Calculated properties

Compound, Space group, Method, Result
K3Po2S, P-62m, r2SCAN+rVV10, avg. Bader charge (K) 0.79 e; avg. Bader charge (Po) -0.78 e; avg. Bader charge (S) -0.82 e
Cs3HF2, I4/mmm, r2SCAN+rVV10, avg. Bader charge (Cs) 0.84 e; avg. Bader charge (H) -0.75 e; avg. Bader charge (F) -0.89 e
PrCo8P5, Pmmn, DFT-r2SCAN, avg. Bader charge (Pr) 1.59 e; avg. Bader charge (Co) 0.17 e; avg. Bader charge (P) -0.59 e
Nb12RuIn3, Pmmm, DFT-r2SCAN, avg. Bader charge (Nb) 0.34 e; avg. Bader charge (Ru) -1.63 e; avg. Bader charge (In) -0.83 e